HfWN2 (11-20) (#187), 4.4 Å slab / r2SCAN / surface formation energy 2.80 J/m^2
Th2SbO2I (#99), Cl_I defect, 1/4 substitution / PBEsol / substitution energy E_sub -0.90 eV
ordered AlP0.8As0.2 (100) (#82), 8.7 Å slab / PBE+D3(BJ) / ionisation energy 5.24 eV
Al3GaO6 (Cm), N substituting for O (site 3 of 6), 1 in 24 / r2SCAN / net spin magnetic moment per cell 1 μ_B / largest single-site spin moment (m_max) 0.526 μ_B
ordered Cd0.25Zn0.75O (#156), Vac_Cd⁰ defect, 32-site supercell / PBE / average nearest-neighbor outward relaxation at the defect site 0.074 Å / greatest distance moved by any host atom 0.221 Å
B2 CoFe (110), 9.9 Å slab / PBE / mean density of states in a window of roughly ±0.2 eV centred on EF 0.588 states/eV per atom / electron spin polarization in an energy window around EF -51.46 % / largest single-site spin moment (m_max) 2.922 μ_B
hcp Hf (P63/mmc), neutral N interstitial, 36-atom cell / vdW-DF-cx / mean density of states in a window of roughly ±0.4 eV centred on EF 0.812 states/eV per atom
Hf3CN2 (C2/c), O substituting for N (site 1 of 2), 1 in 12 / r2SCAN / cell parameter a 5.602 Å / unit cell dimension b 9.684 Å / c 5.596 Å / mean dopant-site bond length (CN = 6) 2.362 Å / atomic volume change ΔΩ/Ω0 0.126 %
Hf3ZrO8 (Pmm2), V substituting for Hf (site 1 of 2), 1 in 6 / LDA (remark: doubtful) / substitution energy E_sub 4.54 eV
ordered Ga0.5Al0.5Sb (#160), Ge_Ga defect, 1/7 substitution / PBE / cell parameter a 4.415 Å / c 21.62 Å / mean dopant-site bond length (CN = 4) 2.752 Å / atomic volume change ΔΩ/Ω0 0.919 %
ordered Sc0.5Al0.5N (11-20) (#187), 5.2 Å slab / PBE / electron affinity 2.54 eV
WGeSi (010) (#63), 16.1 Å slab / LDA / mean density of states in a window of roughly ±0.2 eV centred on EF 0.512 states/eV per atom
ZrMo2O8 (#164) / PBE+D3(BJ) / me* 0.84 mₑ
ordered Ge1.5Si1.5N4 (#6), Ge_Si⁰ defect (site 1 of 3), 28-atom supercell, referenced to the pure elements / PBEsol / formation energy 2.37 eV
BiSbSeTe2, sheet / SCAN / electron affinity 4.56 eV
Co (Fm-3m), (001) surface, 8.7 Å film / vdW-DF-cx / E_vac − EF 4.48 eV [lab value: Co (fcc, Fm-3m): work function = 5 eV]